Simulation summary

gaseous Ti(MeCp)H3⁺, doublet, rearranged, cation of: trihydrido(methylcyclopentadienyl)titanium by ωB97X-D3(BJ) => q_Hirshfeld(Ti) 0.55 e, Hirshfeld Nα − Nβ for the Ti atom 0.90
gas-phase abstraction MoHCp(CO)3 + Cl → MoCp(CO)3 + HCl by r2SCAN-D4//ωB97X-D3(BJ) (remark: the same calculation in ωB97M-V missed its lab check on transition metals' reaction enthalpies) => ΔrH(298 K) -147.1 kJ mol⁻¹